DFT results

1. amorphous In-Ga oxide (In:Ga = 3:1), In atom (bonded to 6 O; 3.31 Å from the defect) at an O vacancy holding two H (charge +2; as one H on metal and a hydroxyl; the missing O was bonded to 2 In and 2 Ga; nearest metals Ga at 1.8 Å, In at 2.4 Å, Ga at 2.4 Å, In at 2.4 Å and Ga at 3.4 Å): HSE06 on r2SCAN geometries (remark: such values missed their lab check, which had only other elements; a learned potential made the glass) ¹¹⁵In NMR quadrupolar coupling parameter C_Q 141 MHz
2. monoclinic ZrO2 in P21/c, monoclinic, N_{O} defect, O site surrounded by 4 Zr atoms averaging 2.21 Å away, m_tot(q = 0) = 1 μB, m_tot(q = -1) = 0 μB, q = 0 not in its ground-state configuration: DD-r2SCAN (remark: one charge is never the lowest (negative U); such barriers missed their lab check, and real ones can be far lower) classical electron trapping barrier from configuration-coordinate potential energy curves, defect charge 0 before capture 1.60 eV, nonradiative electron capture barrier in the Marcus approximation, charge state 0 before capture 1.76 eV
3. amorphous In-Ga-Zn oxide (In:Ga:Zn = 1:3:2), O atom (neighbours Ga at 1.82 Å (which has 4 O), Zn at 2.04 Å (5 O), In at 2.11 Å (6 O)), defect-free, quenched sample 5, 1 eV broadening, energy scale calibrated to ZnO's measured peak: r2SCAN with half a core hole (remark: such values missed their lab check; a learned potential made the glass) O K-edge absorption threshold (taken at a cross-section of 0.25 Mb) 531.88 eV, centre of gravity of the oxygen K-edge X-ray absorption spectrum over 528–548 eV 538.91 eV, energy position of peak 1 of 4 in the O K-edge X-ray absorption near-edge structure 533.9 eV, hν at the 2nd of 4 O K-edge absorption maxima 536.9 eV, oxygen K-edge NEXAFS peak position (3rd peak out of 4) 543.8 eV, O K-edge NEXAFS peak position (4th of 4) 546.8 eV
4. Ta at the Σ9 (114)[1-10] symmetric tilt boundary in body-centred cubic W, taking the place of tungsten atoms, 1.17 solute atoms per square nanometre: r²SCAN minimum Ta–W separation 2.73 Å, Bader charge of the Ta solute 1.05 e, Δδn (normal expansion, relative to clean GB) 0.01 Å
5. gas-phase ligand-exchange reaction RhCl(CO)2 + SiF4 → RhF(CO)2 + SiClF3: ωB97X-D3(BJ) entropy of the singlet transition state for step 1 of 2 relative to the separated reactants at 298 K and 1 bar -178.4 J/(mol K), ΔE_ZPE (separated reactants → transition state of singlet step 1 of 2) 3.7 kJ/mol
6. w-Zn0.67Mg0.33O:Be with Be at 4.17% of cation sites, zero stress, one Zn30Mg16Be2O48 SQS supercell, coherent switching path through the planar layered-hexagonal structure: r2SCAN+rVV10 (remark: this method missed its lab check; real films switch at far lower fields) Ec (intrinsic, max. path slope, forward) 13.4 MV/cm, intrinsic coercive field for backward switching, from the steepest slope of the energy path 13.0 MV/cm
7. silicon dangling bond with two N neighbors and one O neighbor, near the interface between Si(001) and Si4O5N2, 1.9 Å into the amorphous Si4O5N2 from interface 1, total charge 0, reaction: Si• + H2S → Si-SH + H: HSE06 + transition-state theory with a kT/h prefactor (remark: one path at one site in one model; not checked against measurements) log10 of the ZPE-corrected forward rate constant in s⁻¹ at 125 °C 7.1, log10 of the ZPE-corrected forward rate constant in s⁻¹ at 400 °C 9.7
8. Si-on-B substitutional defect paired with a neighbouring H adatom in unsupported monolayer h-BN: HSE06 (remark: depends on the cell's size; not checked against measurements) formation energy when neutral (from diamond-structure Si, H2 gas and α-B) 1.29 eV
9. a-HfO2 surface, F surface density 6.7 nm⁻², ligand transfer F* + GaCl3 → Cl* + GaFCl2, which hands Cl to a top Hf atom (originally bonded to 5 F and 1 O), lateral cell area of 1.19 nm²: r2SCAN+rVV10 (remark: one patch of a glass that a learned potential made; the surface is metastable, as it has a lower form) q_Bader(Hf, reacting atom) at the TS 2.78 e, q_Bader(F, reacting atom) at the TS -0.76 e, q_Bader(Ga, reacting atom) at the TS 1.86 e, q_Bader(Cl, reacting atom) at the TS -0.68 e
10. hexagonal Ti5Si3 in P63/mcm, hexagonal, interstitial Be diffusion: RPBE on r2SCAN geometries (remark: not checked against measurements) migration barrier Em (∥ [001]) 1.39 eV, activation energy for migration in three dimensions 2.43 eV, formation energy of the highest transition state for Be migration, referenced to bulk Be 2.14 eV
11. Ga-Zn-O in the amorphous phase (Ga:Zn at. ratio 1:5), O atom (bonded to 1 Ga and 2 Zn; 2.98 Å from the defect) at an O vacancy (charge 0; the missing O was bonded to 1 Ga and 3 Zn; nearest metals Zn at 1.4 Å, Zn at 1.8 Å, Zn at 1.9 Å, Ga at 3.0 Å and Zn at 3.4 Å): LAK on r2SCAN geometries (remark: such values missed their lab check; a learned potential made the glass; includes a lasting rearrangement of the glass) NQCC C_Q for ¹⁷O -4.35 MHz
12. MgCp2 adsorbed on fluorinated rutile TiO2(110), with 5.2 terminal F and 5.2 bridging F per nm², 0.87 intact molecules per nm²: r2SCAN+rVV10 (remark: not checked against measurements; partly dissociated, with a bond stretched by over 18%; the gap nearly closes, so it's sensitive to the cell and method; depends on the slab's thickness; the surface is metastable, as it has a lower form) adsorption energy E_ads (negative = exothermic) -1.74 eV
13. Si(111), with one H on each top Si atom, etch step (*Si)3Si• + C2F6(g) → (*Si)3SiF + CF3(CF2)(g) (the dangling bond taking F from C2F6), 1.15 nm² cell: transition-state theory on rev-vdW-DF2//r2SCAN+rVV10 (remark: r2SCAN+rVV10 missed its lab check on barriers; semilocal DFT tends to lower or remove radicals' barriers) common logarithm of the rate in s⁻¹ per empty site for crossing the barrier from the gas at 1 Torr and 25 °C -9.6, common logarithm of the rate in s⁻¹ per empty site for crossing the barrier from the gas at 1 Torr and 250 °C -4.5, common logarithm of the rate in s⁻¹ per empty site for crossing the barrier from the gas at 1 Torr and 600 °C -1.5, log10 of the rate constant in s⁻¹ for reaction from the adsorbed state at 25 °C -0.7, log10 of the rate constant in s⁻¹ for reaction from the adsorbed state at 250 °C 5.2
14. layered hexagonal Zn0.67Mg0.33O with Ga donors on 8.33% of the cation sublattice and compensating metal-site vacancies on 4.17% of it, flat layers imposed, σ = 0, single SQS configuration, Zn26Mg16Ga4O48: r2SCAN+rVV10 mean atomic charge of Zn from Bader analysis 1.30 e, mean atomic charge of Mg from Bader analysis 1.74 e, mean atomic charge of Ga from Bader analysis 1.94 e, mean atomic charge of O from Bader analysis -1.45 e
15. Cu in Fm-3m, cubic, ordered alloy with palladium at a site fraction x = 1/16 on the copper sublattice, charge-neutral Cu15Pd supercell (Im-3m) under uniaxial tensile stress along [110]: r²SCAN spacing of the Cu-Cu neighbours stretched most by the load at 0% strain in tension 2.512 Å, spacing of the Cu-Cu neighbours stretched most by the load at 1% strain in tension 2.542 Å, spacing of the Cu-Cu neighbours stretched most by the load at 2.5% strain in tension 2.588 Å, spacing of the Cu-Cu neighbours stretched most by the load at 5% strain in tension 2.666 Å, spacing of the Cu-Cu neighbours stretched most by the load at 6.2% strain in tension 2.706 Å, spacing of the Cu-Cu neighbours stretched most by the load at 7.5% strain in tension 2.747 Å
16. cubic NbC in Fm-3m, cubic, interstitial B diffusion: PBEsol + harmonic transition-state theory on rescaled r2SCAN geometries and vibrations (remark: not checked against measurements; most of the impurity would be trapped at vacancies, so a measured diffusivity would be lower) log₁₀ D (D in m²/s) at 100 °C -27.1, log₁₀ D (D in m²/s) at 400 °C -18.1, log₁₀ D (D in m²/s) at 800 °C -13.9, apparent activation energy of the diffusion coefficient at 400 °C 1.50 eV, log₁₀[D₀/(m² s⁻¹)] at 400 °C -6.9